First-principles data

Formula	Symmetry	Case	measured	Theory	Remark	Result
Y7IrV8O32	I-4	(112) surface	-	DFT-r2SCAN	perhaps lowered by a distortion	E_surf 0.83 J/m2
N1 Sc1 Zr3	Pm-3m	-	-	DFT-PBEsol	-	magnetic moment 0.00 μ_B/atom
Na2ZnBr4	Pnma	-	-	DD-RSH-CAM	-	computed E_g (DD-RSH-CAM) 7.16 eV
Fe2Co5Ni5	Pmm2	-	-	DFT-r2SCAN	-	maximum on-site magnetic moment 3.07 Bohr magnetons; saturation magnetic polarisation J_s 1.65 T; unsigned degree of spin polarisation at E_F 55 %; FM stabilisation energy against the most favourable competing order 39 meV per magnetic atom
Hf24BAs48	Pm	no spin	-	DFT-r2SCAN	-	E_form -0.80 eV per atom
C6H6O8N4F4	P2_1/c	-	-	DFT-HSE06	-	computed min. direct gap 5.88 eV
YbAu2In	Fm-3m	-	-	r2SCAN+rVV10	-	crystal density 13.82 g/cm^3; energy above the convex hull of competing phases 3 meV/atom; cohesive energy (E_coh) 3.85 eV per atom; DOS at the Fermi level 0.69 per eV per atom
In2 Na2 S6 Si1	Cc	-	band gap 3.27 eV (monoclinic)	DFT-HSE06	-	computed band gap 3.46 eV